First-principles data

With PBEsol, we obtain for CoPdAs in Pnma a bulk elastic modulus of 197 GPa. With r2SCAN, we obtain for Pd3Ba2O5 in Cmmm (at 5 GPa) a longest O–X distance (X = first-shell neighbor) of 2.036 Å and a change in cell volume of -5.066 %. With PBEsol, we obtain for TeO2 in C2/c a directionally averaged hole effective mass (harmonic mean) of 1.015 m₀. With SCAN+rVV10, we obtain for LaCsSe2 in R-3m a theoretical minimum direct band gap of 2.756 eV. Calculations on CaLa2PbO6 in R-3 with HSE06+BSE (remark: doubtful) yield an EB of the lowest-lying direct exciton of 0.852 eV, an energy of the first bright exciton of 4.114 eV, a strong optical absorption onset E_onset at 10 μm⁻¹ of 3.967 eV, a R at 589 nm of 12.76 % and a real part of the complex refractive index at 589 nm of 2.111. Calculations on MoSn2S4Se2 in C2/m with rev-vdW-DF2 yield a volume of 22 Å³/atom. Calculations on SrGe3Te4 in Pm with PBEsol (remark: without LO-TO splitting) yield a highest-frequency Γ mode without LO–TO splitting of 181 cm⁻¹. Calculations on NbTaCN in R-3m (+2.4% uniaxial strain along [0001]) with r2SCAN yield a volume of 11 Å³/atom. With HSE06, we obtain for Ga6InN4As3 in R3m (+0.5% biaxial strain in the (0001) plane) a volume of 17 Å³/atom. With rSCAN, we obtain for CdSe in Fm-3m (+3.6% shear strain between [110] and [001]) (remark: doubtful: the average over energy may be far from the value at the Fermi level itself, and can even change the other way) a density of states N(E) averaged over approximately EF ± 0.2 eV of 0.157 states/eV per atom. With PET-MAD-S 1.6 (machine-learned potential), we obtain for La2Zn2Cu in C2/m (remark: doubtful: it relaxed to a cell whose proportions differ from the given one's by over 8%) a volume of 23 Å³/atom. Calculations on GaO in Imm2 with r2SCAN-L yield a theoretical minimum direct band gap of 1.735 eV. Calculations on InZn2P2 in I4/mmm with PET-OMAD-S (machine-learned potential) yield a volume of 18 Å³/atom. Calculations on U3Si in I4/mmm (started as C2/m) with HSE06 yield a theoretical Eg of 0.0 eV. As measured, U3Si (I4/mcm) has a band gap of 0 eV (metallic, no gap). Calculations on CBrAs in R3m (-1.5% biaxial strain in the (0001) plane, other dimensions held) with r2SCANh yield a theoretical Eg of 3.8 eV. With PET-OMat-S (machine-learned potential), we obtain for Y4Ir3Au in P4/mmm an arithmetic mean of the Voigt and Reuss shear moduli of 36.84 GPa, a Young's modulus E in the Hill approximation of 99.70 GPa, an elastic modulus C11 of 141.7 GPa, an elastic modulus C12 of 111.0 GPa, an elastic modulus C13 of 85.34 GPa and an elastic modulus C33 of 170.4 GPa. Calculations on TiMgN2 in I-42d with MS1 yield a formation enthalpy of -1.3 eV per atom. Calculations on vacancy-ordered double perovskite Rb2SeBr6 in Fm-3m (+2.4% uniaxial strain along [111]) with r2SCAN (remark: doubtful) yield a me* of 0.40 m₀. With HSE06, we obtain for ULi2O4 in I4/mmm a theoretical minimum direct band gap of 4.337 eV. Calculations on Ni2CoAl3 in Cmmm with SevenNet-0 (machine-learned potential) yield a formation enthalpy of -0.7 eV per atom. Calculations on WZrSrO6 in P312 with PET-OMat-S (machine-learned potential) yield a bulk elastic modulus of 90 GPa. Calculations on gray As (-1.2% biaxial strain in the (0001) plane) with r2SCAN+rVV10 yield a strain energy per atom of 2.316 meV per atom and an average in-plane normal stress (+ tensile, − compressive) of -1.165 GPa. With evGW0@PBEsol, we obtain for BiAlTe in Pnma a theoretical Eg of 1.5 eV. Calculations on MnCo2Ni8 in C2/m with MEAM (force field) yield a volume of 11 Å³/atom.